DFT results

compound, theory, remark, Co-C bond length in the transition state (breaking bond) [angstrom], length of the forming C-H bond in the transition state [angstrom], TS imaginary mode frequency with a frozen slab (absolute value) [cm-1], net atomic Bader charges summed over the adsorbate in the transition state [e], ZPE difference between transition state and initial state [eV]
the reaction Co(Cp)* + H* → Co* + CpH* on Co/Si-terminated CoSi2(110), rev-vdW-DF2, "the saddle is only one stage's, and another may be higher; DFT didn't follow the whole path", 2.21, 1.47, 1135, -0.31, -0.08